First-principles data

DFT-r2SCAN predicts that the fcc copper (111) junction with a 7-atomic-plane N-terminated rock-salt TaN(111) liner (listed from the bottom up, matched at 13:9:13 surface cells, strained by up to 1.5%, each crystal's close-packed rows turned from the last one's by 14° then 14°, the two leads aligned) (remark: an idealized interface; a layer is distorted or partly rebuilt) has an electrons lost per unit area by the lower Cu (Bader analysis, negative if gained) of -2.0 e/nm², a Bader charge per area on the TaN (positive = electron deficit) of 3.1 e/nm² and an areal Bader charge density of the top Cu of -1.2 e/nm².